Relaxed structures from a DFT study of the etch step *IrF5 + *F → IrF6(g) (the Ir is an adatom, and takes F from the terrace) on Ir(111) with 8.8 F per nm² on its terrace

They can include metastable forms and reference structures, such as a clean host or a free molecule. Learned potentials proposed many of the starting structures, and made any amorphous part.

A slab (F14Ir65, net moment 1.6 μB), relaxed in r2SCAN+rVV10 with the first 32 atoms held:
79
Lattice="10.8437 0 0 -5.4218 9.3909 0 0 0 22.5" pbc="T T F"
Ir 0 1.565 6
Ir 2.711 1.565 6
Ir 5.422 1.565 6
Ir 8.133 1.565 6
Ir -1.355 3.913 6
Ir 1.355 3.913 6
Ir 4.066 3.913 6
Ir 6.777 3.913 6
Ir -2.711 6.261 6
Ir 0 6.261 6
Ir 2.711 6.261 6
Ir 5.422 6.261 6
Ir -4.066 8.608 6
Ir -1.355 8.608 6
Ir 1.355 8.608 6
Ir 4.066 8.608 6
Ir 1.355 0.783 8.213
Ir 4.066 0.783 8.213
Ir 6.777 0.783 8.213
Ir 9.488 0.783 8.213
Ir 0 3.13 8.213
Ir 2.711 3.13 8.213
Ir 5.422 3.13 8.213
Ir 8.133 3.13 8.213
Ir -1.356 5.478 8.213
Ir 1.355 5.478 8.213
Ir 4.066 5.478 8.213
Ir 6.777 5.478 8.213
Ir -2.711 7.826 8.213
Ir 0 7.826 8.213
Ir 2.711 7.826 8.213
Ir 5.422 7.826 8.213
Ir 2.688 0.013 10.418
Ir 5.421 0.023 10.397
Ir 8.157 0 10.422
Ir 4.038 2.336 10.381
Ir 6.796 2.343 10.394
Ir 0 4.687 10.437
Ir 5.417 4.702 10.358
Ir 8.14 4.679 10.405
Ir -1.371 7.028 10.418
Ir 1.36 7.032 10.405
Ir -4.067 7.073 10.384
Ir 10.836 0.009 10.464
Ir -1.346 2.344 10.457
Ir 1.343 2.339 10.452
Ir 2.723 4.683 10.45
Ir 4.081 7.046 10.456
Ir 6.786 3.898 12.497
Ir -1.325 8.601 12.545
Ir 1.322 8.611 12.541
Ir 5.41 1.527 12.56
Ir -0.004 1.571 12.605
Ir 2.734 1.558 12.584
Ir 8.099 1.555 12.591
Ir -1.37 3.939 12.59
Ir 1.367 3.929 12.598
Ir 4.084 3.905 12.554
Ir 5.444 6.25 12.559
Ir -2.708 6.289 12.561
Ir -0.003 6.29 12.593
Ir 2.715 6.258 12.595
Ir -4.044 8.602 12.588
Ir 4.045 8.593 12.6
F 5.169 3.034 14.196
F 6.741 5.842 14.214
F -0.005 1.581 14.486
F 2.807 1.581 14.486
F 7.979 1.598 14.491
F -1.445 4.009 14.493
F -4.013 8.552 14.485
F 4.03 8.572 14.495
F 1.374 3.89 14.672
F 2.748 6.241 14.706
F -0.019 6.375 14.701
Ir 1.337 5.482 15.86
F -0.007 4.734 16.864
F 2.675 4.682 16.867
F 1.385 7.031 16.875
